Relaxed structures from a DFT study of the aqueous oxidation of the Si-Si bond of SiF3-SiH2OH (a cluster model of silicon) by H2O2; 3 further explicit waters, multistep oxidation

They can include metastable forms and fragments. Learned potentials proposed many of the starting structures.

The reactants' complex (3 F, 11 H, 6 O and 2 Si atoms, singlet), relaxed in B3LYP-D4 in a continuum of water:
22
pbc="F F F"
O -1.535 -0.76 0.617
Si -0.539 -0.58 1.922
Si 1.239 0.895 1.507
F 1.014 2.326 2.215
F 2.605 0.388 2.198
F 1.662 1.265 0.006
O -2.449 1.741 0.006
O -1.076 2.185 -0.01
O 1.857 -1.61 -0.013
O -0.268 -1.325 -1.655
O -0.349 1.323 -2.448
H -1.142 -1.033 -0.26
H -1.358 0.023 2.996
H 0.042 -1.865 2.375
H -2.339 0.782 0.22
H -0.786 1.935 -0.934
H 2.735 -1.386 -0.36
H 1.976 -2.465 0.428
H -0.515 -2.091 -2.195
H 0.592 -1.549 -1.221
H -0.324 0.352 -2.281
H -1.042 1.448 -3.114

The products' complex (3 F, 11 H, 6 O and 2 Si atoms, singlet), relaxed in B3LYP-D4 in a continuum of water:
22
pbc="F F F"
O -0.959 -0.237 1.734
Si -2.215 -0.286 0.656
Si -0.778 0.072 -2.055
F -1.329 -0.815 -3.317
F -0.211 -1.393 -1.346
F -1.267 1.484 -2.855
O -1.809 0.359 -0.793
O 0.815 0.629 -2.009
O 1.185 -1.804 0.919
O 2.176 0.484 0.176
O 0.731 1.944 1.675
H 0.039 1.263 1.851
H -2.668 -1.684 0.484
H -3.264 0.57 1.24
H 1.107 2.173 2.54
H 0.931 1.507 -2.404
H 1.631 -2.601 1.244
H -0.22 -0.876 1.604
H 1.954 -0.44 0.523
H 1.694 0.544 -0.725
H 0.787 -2.024 0.052
H 1.669 1.133 0.806

An intermediate (3 F, 11 H, 6 O and 2 Si atoms, singlet), relaxed in B3LYP-D4 in a continuum of water:
22
pbc="F F F"
O 0.617 0.889 -2.286
Si 1.861 -0.163 -1.853
Si 1.18 -1.478 -0.04
F 2.829 -1.811 0.308
F 0.885 -3.089 -0.185
F -0.501 -1.177 -0.381
O -2.699 -1.666 1.064
O -3.065 -0.363 1.547
O 0.924 -0.834 1.501
O -0.813 1.032 1.779
O -0.627 2.377 -0.353
H 0.747 1.44 -3.074
H 2.223 -0.993 -3.037
H 3.064 0.644 -1.511
H -1.875 -1.489 0.542
H -1.699 0.564 1.728
H 1.708 -0.796 2.071
H -3.663 -0.02 0.855
H -0.722 1.604 0.91
H -0.094 3.18 -0.244
H -0.102 0.297 1.724
H -0.178 1.853 -1.064

An intermediate (3 F, 11 H, 6 O and 2 Si atoms, singlet), relaxed in B3LYP-D4 in a continuum of water:
22
pbc="F F F"
O 1.738 1.503 -0.455
Si 1.782 0.778 1.061
Si 0.87 -1.379 1.147
F -0.723 -1.74 1.393
F 1.818 -2.703 0.954
F 1.137 -1.381 2.828
O 1.56 -1.137 -1.442
O 0.406 -1.446 -0.631
O -3.16 -0.588 0.458
O -0.698 2.368 -1.367
O -1.557 -0.037 -1.491
H 1.927 0.881 -1.182
H 1.014 1.697 1.937
H 3.186 0.746 1.558
H 1.912 -2.018 -1.664
H -0.751 -0.599 -1.191
H -2.487 -0.982 1.044
H -3.504 0.178 0.945
H 0.205 2.195 -1.002
H -1.152 2.899 -0.693
H -1.263 0.952 -1.444
H -2.259 -0.187 -0.765

The products' complex (3 F, 11 H, 6 O and 2 Si atoms, singlet), relaxed in B3LYP-D4 in a continuum of water:
22
pbc="F F F"
O -0.175 1.99 -2.255
Si -1.504 1.692 -1.307
Si -0.411 0.767 1.58
F -1.095 -0.483 2.359
F -1.145 1.858 2.602
F 1.07 1.246 2.049
O -1.048 1.394 0.226
O -1.349 -2.369 -0.848
O 0.439 -0.566 0.557
O 1.889 0.296 -1.421
O 1.751 -2.366 1.906
H 0.18 2.893 -2.294
H -2.133 0.487 -1.879
H -2.391 2.871 -1.314
H -1.888 -1.807 -1.424
H 1.045 -0.254 -0.199
H 0.95 -1.262 1.086
H -0.766 -1.742 -0.378
H 2.081 -0.41 -2.059
H 1.267 0.903 -1.882
H 1.179 -3.118 2.133
H 2.056 -2.021 2.761

An intermediate (3 F, 11 H, 6 O and 2 Si atoms, singlet), relaxed in B3LYP-D4 in a continuum of water:
22
pbc="F F F"
O -0.745 0.816 1.345
Si -0.136 -0.528 2.105
Si 1.379 -1.766 0.805
F 2.31 -2.254 2.098
F 2.607 -1.039 0.026
F 1.077 -3.281 0.307
O -0.877 -1.785 -1.186
O 0.44 -1.272 -0.959
O 0.663 0.936 -2.126
O 0.99 2.507 0.021
O -2.383 0.418 -0.768
H -1.39 0.7 0.601
H 0.603 -0.018 3.282
H -1.227 -1.431 2.557
H -2.307 1.08 -1.475
H -1.471 -0.998 -1.044
H 0.533 -0.352 -1.46
H 0.825 1.602 -1.399
H 1.456 0.954 -2.685
H 0.365 2 0.589
H -3.334 0.31 -0.607
H 0.623 3.403 -0.027
